Calculated properties

Task: estimate the DFT-HSE06 result for Mn7P6O24 (P-1, #2).
Answer: theoretical min. direct gap 2.01 eV

Task: estimate the DFT-HSE06 result for Pr2Mn3Sb4S12 (P-1) (remark: 4f levels left out).
Answer: theoretical min. direct gap 2.02 eV and theoretical E_g (with SOC) 1.75 eV

Task: estimate the DFT-HSE06 result for PbBa2TeO6 (C2/m, #12).
Answer: theoretical min. direct gap 3.96 eV, theoretical E_g (with SOC) 2.78 eV and theoretical E_g^dir (with SOC) 3.80 eV

Task: estimate the DFT-HSE06 result for Fe2Cr3O12 (iron chromium oxide) (P21/c, #14).
Answer: theoretical min. direct gap 3.26 eV

Task: estimate the DFT-HSE06 result for Na2InGaF6 (R3).
Answer: theoretical min. direct gap 4.72 eV and theoretical E_g (with SOC) 4.40 eV

Q: What does DFT-HSE06 give for RuI2Cl (Amm2, #38)?
A: The theoretical min. direct gap is 0.83 eV, the theoretical E_g (with SOC) is 0.76 eV and the theoretical E_g^dir (with SOC) is 0.76 eV.

Q: What does DFT-HSE06 give for Na2CdPdF6 (sodium cadmium palladium fluoride) (P21/c, #14)?
A: The theoretical min. direct gap is 3.87 eV and the theoretical E_g (with SOC) is 3.81 eV.

Q: What does DFT-r2SCAN give for KLi2ScCl6 (R3)?
A: The theoretical min. direct gap is 4.51 eV.

Task: estimate the DFT-r2SCAN result for Fr3BiF8 (P63mc).
Answer: theoretical min. direct gap 1.48 eV, theoretical E_g (with SOC) 1.46 eV and theoretical E_g^dir (with SOC) 1.46 eV

Task: estimate the DFT-HSE06 result for Pr2H2Br3Cl (P3m1, #156) (remark: 4f levels left out).
Answer: theoretical min. direct gap 4.78 eV

Q: What does DFT-HSE06 give for CsNpSe2F (P21/m)?
A: The theoretical min. direct gap is 2.16 eV.

Task: estimate the r2SCAN+rVV10 result for C18H24N6NiS4 (C2).
Answer: theoretical min. direct gap 1.56 eV

Q: What does DFT-HSE06 give for K2NpF8 (potassium neptunium fluoride) (I4/mmm, #139)?
A: The theoretical min. direct gap is 3.28 eV.

Task: estimate the DFT-HSE06 result for VAgP2O7 (P21/c, #14).
Answer: theoretical min. direct gap 3.24 eV

Task: estimate the DFT-HSE06 result for C4H14Cl2N2O (C2/c, #15).
Answer: theoretical min. direct gap 6.82 eV and theoretical E_g (with SOC) 6.78 eV

Task: estimate the DFT-HSE06 result for SrPtGeO6 (P-31c).
Answer: theoretical min. direct gap 0.45 eV

Task: estimate the DFT-HSE06 result for Cu3RhO6 (R3).
Answer: theoretical min. direct gap 1.23 eV

Task: estimate the DFT-HSE06 result for C17H16ClNO (P21, #4).
Answer: theoretical min. direct gap 4.10 eV and theoretical E_g (with SOC) 3.94 eV

Q: What does r2SCAN+rVV10 give for Rb3Ge2Br5Cl2 (I4/mmm)?
A: The theoretical min. direct gap is 0.98 eV.

Q: What does r2SCAN+rVV10 give for Rb3CuMg2Cl9 (rubidium copper magnesium chloride) (C2/m, #12)?
A: The theoretical min. direct gap is 0.51 eV.

Q: What does r2SCAN+rVV10 give for NaBa2AlP3 (sodium barium aluminum phosphide) (C2/m, #12)?
A: The theoretical min. direct gap is 0.42 eV.

Task: estimate the DFT-HSE06 result for CeNBr (P4/nmm, #129).
Answer: theoretical min. direct gap 2.52 eV, theoretical E_g (with SOC) 2.39 eV and theoretical E_g^dir (with SOC) 2.40 eV

Task: estimate the GW (G0W0@r2SCAN) result for NdOBr (P4/nmm) (remark: 4f levels left out).
Answer: theoretical min. direct gap 6.74 eV, QP renormalization factor Z_VBM 0.79 and CBM quasiparticle weight Z 0.83

Task: estimate the DFT-HSE06 result for Pb2Mn2CrO9 (P-1).
Answer: theoretical min. direct gap 2.75 eV and theoretical E_g (with SOC) 2.64 eV